Q: What does r2SCAN+rVV10 give for a gain peak (mostly the symmetric C-H stretch of CH2 bonded to C and three Ru) in the infrared difference spectrum (after less before, reacting groups only, field normal to the surface, 20 cm-1 line width) of the step ZnEt2 → ZnEt* + Et* on bare Ru(0001) surface (cell area 1.0 nm²) (remark: such values missed their lab check in r2SCAN+rVV10; the product may have lower forms)?
A: The vibrational frequency in the harmonic approximation is 2374 cm-1.

Task: estimate the harmonic transition-state theory on rev-vdW-DF2 result for the SiH3CH3* → SiH2CH3* + H* step on Si-terminated NbSi2(10-12) at a CH3 precoverage of 7.8 nm⁻² (surface cell area 1.53 nm²) (remark: this method missed its lab check on clean surfaces' barriers; the surface itself rearranges; the layer rearranges into a higher form than its reference, and a lower one may exist; an adsorbed state may be short-lived; the barrier may be far too high, as the path may not begin at the reactant's lowest pose; may include a further rebuilding of the surface).
Answer: log10(k_rev/s⁻¹) at 300 °C, per site at unit coverages 7.8